| Compound | Space group | Case | Functional | Remark | Result |
|---|---|---|---|---|---|
| Sc/Ta co-substituted anatase TiO2 with 1 Sc and 1 Ta on the Ti sublattice per 8 f.u. | - | lowest arrangement found, stress-free, space group P-42m | GGA-PBEsol | not checked against measurements | wavenumber of the lowest-lying optic mode at the Brillouin-zone centre (24-atom cell, no LO–TO splitting) 51 cm⁻¹; frequency of the highest zone-center optical mode (24 atoms per cell, no LO/TO splitting) 865 cm⁻¹ |
| amorphous InGaZnO4 quenched at 270 K/ps | - | O atom (bonded to 2 In and 2 Ga at 1.89 to 2.45 Å), defect-free, quenched sample 4 | r²SCAN | such values missed their lab check; a learned potential made the glass | ¹⁷O quadrupolar coupling constant C_Q 5.21 MHz; η_Q 0.69 |
| gaseous GaCpMe⁺ | - | cation of: (cyclopentadienyl)(methyl)gallium | ωB97M-V//ωB97X-D3(BJ) | - | 2S+1 (ground state) 1 |
| a 5-atom Mn cluster on Cu(111) | - | lowest flat-lying form | r2SCAN+rVV10 | - | r_min(Mn-Mn) within the cluster 2.68 angstrom; shortest distance to a surface Cu atom 2.42 angstrom; Q_Bader of the cluster 1.78 e; Σm_Hirshfeld over the cluster atoms (spin only) 4.8 μ_B; metal–support adhesion energy of the whole cluster, with the free cluster held in its adsorbed shape (positive if bound) 9.95 eV |
| gaseous P(vinyl)2 | - | name: divinylphosphorus | binary-encounter-Bethe (BEB) theory on Hartree-Fock orbitals with an ωB97M-V threshold | not checked against measurements | total EI cross section (8 eV) 0.100 Å²; total EI cross section (10 eV) 0.440 Å²; total EI cross section (12 eV) 1.12 Å²; total EI cross section (15 eV) 2.67 Å²; total EI cross section (20 eV) 5.42 Å²; total EI cross section (30 eV) 9.44 Å² |
| dissociative (e,2e) reaction of gas-phase GaH3(AsH3) leading to neutral GaH2(AsH3) and the H⁺ ion | - | - | ωB97M-V//ωB97X-D3(BJ) | not checked against measurements | minimum energy thermochemically required for the reaction at 0 K 16.90 eV |
| 4H-carborundum | P63mc | nearest-neighbor V_C–Mg_Si pair, 4H polytype, charge +1, spin 1/2, on the hexagonal site of Si and the quasi-cubic site of C, about C1 symmetry, nucleus: Mg with 3 C at 2.08 to 2.21 Å, part of the defect, 2.21 Å from the atom with the most spin | r2SCAN on HSE06 geometries | the isotropic part lacks core polarization | ²⁵Mg Fermi contact term a_iso 6.26 MHz; magnesium-25 anisotropic HFCC b defined by A∥ = a_iso + 2b -3.23 MHz |
| bcc Mo(110)/C (7.8 at./nm²)/fcc Cu(111) stack | - | listed from the bottom up, matched at 11:14 surface cells, strained by up to 1.7%, each crystal's close-packed rows turned from the last one's by 4° | PBEsol + Landauer transport | the same calculation in r2SCAN missed its lab check on sharp joins of pure metals; an idealized interface; a lower structure may exist | resistance-area product 1.16 fΩ m²; 1 − T̄ for electrons incident from the lower Mo (T̄ = mean transmission probability) 58.7 %; mean reflection coefficient for electrons arriving from the top Cu layer 55.7 %; ballistic Landauer conductance per unit area 0.4936 ×10¹⁵ S/m² |
| polycrystalline IrAl (CsCl structure) interconnect line with a 1 nm insulating liner | - | trench twice as deep as wide, 295 K, diffuse walls, grains as long as the conductor is wide | LAK + a Boltzmann-Landauer line model | not checked against measurements; some of the line model's inputs missed their lab checks; the grain boundaries' resistance may not be converged | resistance per length, 8 nm wide trench 23000 Ω/μm; resistance per length, 10 nm wide trench 10300 Ω/μm; resistance per length, 15 nm wide trench 2630 Ω/μm; resistance per length, 20 nm wide trench 1040 Ω/μm; resistance per length, 50 nm wide trench 63.6 Ω/μm; resistance per length, 12 nm wide trench 5530 Ω/μm |
| threefold-coordinated (sp²) amorphous BN | - | one HF molecule | transition-state theory on rev-vdW-DF2 on r2SCAN+rVV10 geometries | not checked against measurements; the glass is a bond-switching model; may hold only below about 10^2 Pa; for the intact gas, which may also react with the glass; may be too low, as a cell with no path isn't counted; uncertain by an order of magnitude or more; a real film may be far more permeable; in some cells the gas reacts beyond the saddle | log10 P (P in mol m⁻¹ s⁻¹ Pa⁻¹, dilute gas, 25 °C, median of 2 cells) -36.7 |
| Cu monomer on a monolayer of Nb strained pseudomorphically to W(110) | - | - | r2SCAN+rVV10 | not checked against measurements; the added element's arrangement is assumed | lowest hopping diffusion barrier 0.247 eV |
| gas-phase dissociative ionization e⁻ + Co(EtCp) → Co⁺ + EtCp + 2 e⁻ | - | - | CCSD(T)//ωB97X-D3(BJ) | not checked against measurements; a large triples correction | minimum energy thermochemically required for the reaction at 0 K 10.76 eV |
| Y/F co-doped o-HfO2 (nonpolar Pbcn, Y on 6.25% of cation sites, F on 3.12% of anion sites) | - | stress-free, one quasi-random Hf30Y2O62F2 cell | r2SCAN+rVV10 | - | mean q_B(Y) 2.28 e; mean q_B(Hf) 2.74 e; mean q_B(O) -1.37 e; mean q_B(F) -0.82 e |
| surface reaction between RuCl(CO)3* and AlH3Cl* giving RuHCl(CO)3* and AlH2Cl* on ruthenium (0001) | - | - | harmonic transition-state theory on optB88-vdW//rev-vdW-DF2 | the same calculation in rev-vdW-DF2 missed its lab check on barriers; only an estimate, as no saddle converged | 200 °C forward rate constant per site at unit coverages, log10(k/s⁻¹) 1.6; 300 °C forward rate constant per site at unit coverages, log10(k/s⁻¹) 3.7; 400 °C forward rate constant per site at unit coverages, log10(k/s⁻¹) 5.2 |
| amorphous-phase Ga2O3 | - | Ga atom (neighbours O at 1.82, 1.83, 1.88 and 1.96 Å; nearest metal Ga at 3.16 Å; 2.49 Å from the defect) at interstitial H (charge +1; as a hydroxyl; nearest metals Ga at 2.5 Å, Ga at 2.7 Å, Ga at 2.8 Å, Ga at 2.8 Å and Ga at 2.8 Å) | HSE06 ΔSCF on r2SCAN geometries | not checked against measurements; a learned potential made the glass; without the cell's charged background, about 0.2 eV higher per unit of positive charge | Ga 2p core-level shift (CLS) from the mean Ga binding energy in the pristine film 0.54 eV |
| non-crystalline In–Ga–Zn oxide with [In]:[Ga]:[Zn] = 1:3:6 | - | Ga atom (bonded to 4 O; 3.99 Å from the defect) at interstitial H (charge +1; as a hydroxyl; nearest metals Zn at 2.4 Å, Ga at 2.4 Å, Ga at 2.5 Å, Ga at 2.5 Å and Zn at 2.6 Å) | LAK on r2SCAN geometries | such values missed their lab check; a learned potential made the glass; includes a lasting rearrangement of the glass | ⁷¹Ga quadrupole coupling constant (C_Q) 15.9 MHz |